| Crystal | Space group | Case | Functional | Remark | Result |
|---|---|---|---|---|---|
| splitting of Si(OSiH₃)₂F-OSiH₃ (SiO₂ model cluster) at the Si–O bond by H₂O₂ (its O–O bond remaining unbroken) under aqueous conditions | - | 3 additional explicit water molecules, 1 M etchant, associative mechanism | LC-ωPBE-D3(BJ)/SMD//B3LYP-D4 | this method missed its lab check | G(reactant complex) − G(separated reactants) at 25 °C 34.4 kJ/mol; free energy of intermediate 1 (adduct) at 25 °C with respect to the separated reactants 59.5 kJ/mol; G(TS2) − G(separated reactants) for H transfer at 25 °C 76.7 kJ/mol; ΔG(IM2) relative to isolated reactants (adduct, T = 25 °C) 76.9 kJ/mol; G_rel of the 3rd TS (Si-O bond-breaking step, T = 25 °C, zero at isolated reactants) 86.6 kJ/mol; ΔG of the product complex vs. separated reactants (25 °C) 63.2 kJ/mol |
| TiN(111), with a full layer of O in the places of the next N, and H on one O in three, carrying the product of O-H* + RuCp2 → O-Ru(C5H5)* + CpH | - | H2 adsorbed, surface cell area 0.93 nm² | transition-state theory on r2SCAN+rVV10 | not checked against measurements | log10 k_des (k_des in s⁻¹) for desorption of the intact molecule at 350 °C 13.1; log10 k_des (k_des in s⁻¹) for desorption of the intact molecule at 450 °C 13.0 |
| tetragonal (P42/nmc) Hf0.5Zr0.5O2 with Sc on 18.8% of the cation sites and compensating vacancies on 4.69% of the O sites | - | stress-free, one quasi-random Hf13Zr13Sc6O61 cell | r2SCAN+rVV10 | not checked against measurements; the tetragonal cell is distorted, and is tetragonal only on average; nearer to cubic than to tetragonal | bulk modulus (Voigt–Reuss–Hill average) 206 GPa; polycrystalline shear modulus in the Hill approximation 59 GPa |
| 4H-SiC | P63mc | N on C's site next to O on C's site, 4H polytype, charge 0, spin 1/2, on the hexagonal site of C and the quasi-cubic site of C, about Cs symmetry | DD-PBE0 on HSE06 geometries | this charge is never the stable one | total spin-up minus spin-down population of the C atoms 0.17 electrons; total spin-up minus spin-down population of the N atoms 0.08 electrons; total spin-up minus spin-down population of the O atoms 0.09 electrons; total spin-up minus spin-down population of the Si atoms 0.67 electrons |